Calculated properties

r2SCAN with semicore states gives an O atom (bonded to 2 In and 1 Ga at 1.80 to 2.17 Å) in amorphous ternary oxide containing indium and gallium in a mole ratio of 1 to 1 (pristine, quenched model 5) (remark: such values missed their lab check; a learned potential made the glass) a ¹⁷O quadrupolar coupling constant C_Q of 4.29 MHz.
DFT-HSE06 predicts that Pb substituting for Te in free-standing monolayer 2H-MoTe2 (remark: such sites, shapes and spins missed their lab check) has an overall spin moment when the charge is -1 of 1 Bohr magnetons, a shortest Pb–Mo bond length, charge state -1 of 3.00 Å, a q_Bader(Pb), charge state -1 of 0.22 e, an overall spin moment when the charge is -2 of 0.0 Bohr magnetons, a shortest Pb–Mo bond length, charge state -2 of 2.95 Å and a q_Bader(Pb), charge state -2 of 0.10 e.
rev-vdW-DF2 predicts that the reaction AlH(Cp)* → AlH* + (Cp)* on Al/Ru-terminated RuAl(110) has an Al-C separation at the saddle point for the dissociating bond of 2.73 Å, a modulus of the imaginary harmonic frequency of the transition structure on a rigid slab of 223 cm⁻¹, a net Bader charge on the adsorbate in the activated complex of 0.24 e and a ΔE_ZPE‡ for the forward reaction of -0.06 eV.
RPBE predicts that W self-diffusion along the coincidence interface of W(001) with TiN(001) (8:9 supercell match, relative rotation 45°, with the strain (-0.2% and -0.2%) applied to TiN) (remark: the same calculation in r2SCAN missed its lab check; an idealized interface) has an E_a along [010], with any defect formation energy included of 3.04 eV and an E_a along [-100], with any defect formation energy included of 3.04 eV.